DFT results

Within PW6B95-D3(BJ)//ωB97X-D3(BJ), the product complex of the gas-phase silylation IrCp(CO)2 + SiH4 → Ir(SiH3)(CO)2 + CpH (singlet) (remark: not checked against measurements) is found to have an enthalpy at 298 K with respect to the infinitely separated reactants of -18.2 kJ/mol.
gaseous ZrCp2⁻ (quartet, anion of: bis(cyclopentadienyl)zirconium) was studied in r2SCAN-D4//ωB97X-D3(BJ), where its ΔEel(quartet → doublet) equals 0.35 eV.
An O atom (in C4H10O3P; bonded to P; accepting an H bond from O) of reacted BuPO3H2 (split into C4H10O3P (on Si) and H (on O)) on dried amorphous SiO2, with strained, exposed Si and 1.4 free OH per nm² (coverage 0.69 per nm²) was studied in r2SCAN ΔSCF on r2SCAN+rVV10 geometries (remark: not checked against measurements; one small patch, and a learned potential made the glass; the surface is metastable, as it has a lower form; other products may be lower), where its core-level O 1s binding-energy shift (relative to O bonded to P in gaseous BuPO3H2) equals 0.42 eV, its initial-state part of the O 1s shift (relative to O bonded to P in gaseous BuPO3H2) equals 1.19 eV and its final-state (screening) part of the O 1s shift (relative to O bonded to P in gaseous BuPO3H2) equals -0.77 eV.
Within r2SCAN, hydrogen interstitial (H_i) in amorphous Ga-Zn oxide with Ga:Zn = 1:5 (net charge -1, H bridging three Zn atoms at 1.64, 1.78 and 1.95 Å, minimum H–O separation 2.68 Å) (remark: a learned potential made the glass; this method's wavenumbers just missed their lab check) is found to have an ω_max of H (harmonic) of 1609 cm-1 and a Bader atomic charge of H of -0.47 e.
the vapor-phase ligand metathesis of MoF6 with Al(CH3)3 giving Mo(CH3)F5 and Al(CH3)2F was studied in PBE0-D3(BJ)//ωB97X-D3(BJ) (remark: not checked against measurements), where its heat of reaction ΔH at 298 K equals -72.8 kJ/mol.
Within PBEsol on r2SCAN geometries, glide on (111) with slip vector 1/6[11-2] in GaP (space group F-43m, cubic) (glide set, ε∥ = +2% (biaxial, in the slip plane, tension positive)) (remark: not checked against measurements) is found to have an unstable stacking-fault energy, relaxed only along the normal of 1304 mJ/m² and a GSFE at full slip (normal relaxation only) of 53.6 mJ/m².
Within RPBE on r2SCAN geometries, P_Ta in a-Ta2N (averaged over the different sites) (remark: not checked against measurements; a learned potential made the glass; only 2 sites gave a value; sites were chosen for an easy hop of the host's atom) is found to have a barrier to jump into a neighbouring Ta vacancy of 0.64 eV.
SiH3(NMe2) adsorbed on bare Pd(111) (coverage 0.95 per nm², reacted: split into SiC2H7N (on Pd) and 2 × H (on Pd), 2 Si-H bonds opened) was studied in vdW-DF2 (remark: the same calculation in r2SCAN+rVV10 missed its lab check), where its reactive adsorption energy E_ads vs. gas-phase adsorbate (more negative = stronger binding) equals -2.00 eV.